Simulation summary

I-42d CuBS2(103) on P42/mnm SnO2(101) | r2SCAN+rVV10 | work of separation 0.793 J/m² | shortest distance across 1.91 Å | interface dipole -0.783 eV
P6/mmm SrPd5(11-21) on I4/mmm La2O2Te(101) | r2SCAN+rVV10 (remark: this method failed a lab check: work of separation) | work of separation 1.50 J/m²
CoCr2O4(110) grown on Ba3Nb2O8(01-12) | r2SCAN+rVV10 | work of separation 1.79 J/m² | shortest distance across 1.97 Å | interface dipole 1.41 eV
Pm-3m Sr3SnO(100) on Pnma GeSe(100), fit 2 | r2SCAN+rVV10 (remark: this method failed a lab check: work of separation) | work of separation 1.05 J/m²
Ag(110) grown on La10Si8O3(10-10) | r2SCAN+rVV10 | work of separation 1.81 J/m² | shortest distance across 2.55 Å | contact potential 1.25 eV
P21/m TaSe3(001) on Pnma SrCaSn(100) | r2SCAN+rVV10 (remark: this method failed a lab check: work of separation) | work of separation 1.16 J/m²
Sn(100) on MoC(10−11) (tungsten carbide structure) | r2SCAN+rVV10 | work of separation 2.44 J/m² | work of adhesion (at most twice the metal's surface energy) 1.19 J/m² | contact angle 0 degrees | spacing 2.21 Å
In(101) grown on Si2N2O(010) | r2SCAN+rVV10 (remark: this method failed a lab check: work of separation) | work of separation 1.19 J/m²
hexagonal NbN(10-10) grown on Cs2PbCl6(100) | r2SCAN+rVV10 (remark: this method failed a lab check: work of separation) | work of separation 0.187 J/m²
P41212 SiO2(001) on Fm-3m SrO(100) | r2SCAN+rVV10 | work of separation 2.63 J/m² | shortest distance across 1.69 Å | interface dipole 3.99 eV
RuGe(110) grown on cubic HfO2(110) | r2SCAN+rVV10 | work of separation 1.56 J/m² | shortest distance across 1.84 Å | interface dipole 1.65 eV
KCl(100) grown on CaMg2Sb2(10-11) | r2SCAN+rVV10 | work of separation 0.405 J/m² | shortest distance across 2.52 Å | interface dipole -1.54 eV
KH(110) grown on Ge(110), coincidence cell 3 | r2SCAN+rVV10 | work of separation 1.30 J/m² | shortest distance across 1.62 Å | interface dipole -4.22 eV
R-3m ScAlCO(01-12) on P63/mmc WSe2(0001) | r2SCAN+rVV10 | work of separation 0.391 J/m² | shortest distance across 2.70 Å | interface dipole -0.349 eV
I41md NbAs(103) on P63/mmc BaAgP(11-20) | r2SCAN+rVV10 (remark: this method failed a lab check: work of separation) | work of separation 1.32 J/m²
hexagonal NbN(10-10) grown on TiC(100) | r2SCAN+rVV10 | work of separation 1.03 J/m² | shortest distance across 1.41 Å | contact potential 1.07 eV
Co(0001)/orthorhombic perovskite-structured CaZrO3(001) interface | r2SCAN+rVV10 (remark: this method failed a lab check: a work of adhesion's change between two substrates) | work of separation 1.41 J/m² | work of adhesion (at most twice the metal's surface energy) 1.41 J/m² | contact angle 117 degrees
Fm-3m HfO2(110) on P-31m CdAs2O6(10-10) | r2SCAN+rVV10 | work of separation 1.22 J/m² | shortest distance across 1.70 Å | interface dipole -2.58 eV
P63/mmc AuSn(10-11) on Fd-3m LaMg2(100) | r2SCAN+rVV10 | work of separation 2.87 J/m² | shortest distance across 2.62 Å | contact potential 1.42 eV
ZrSe3(001) grown on CaZrO3(010) | r2SCAN+rVV10 | work of separation 0.418 J/m² | shortest distance across 3.10 Å | interface dipole -0.260 eV
Bi3Se4(0001) grown on Nd(0001) | r2SCAN+rVV10 | work of separation 2.72 J/m² | shortest distance across 2.74 Å | contact potential 1.19 eV
Fm-3m SrO(100) on P63/mmc Li3P(0001) | r2SCAN+rVV10 | work of separation 1.09 J/m² | shortest distance across 1.83 Å | interface dipole -0.915 eV
FePd(001) grown on LaS(100) | r2SCAN+rVV10 | work of separation 2.10 J/m² | shortest distance across 2.68 Å | contact potential 2.71 eV
Fm-3m MgO(100) on Pbam PbZrO3(001) | r2SCAN+rVV10 | work of separation 1.97 J/m² | shortest distance across 2.09 Å | interface dipole -0.000901 eV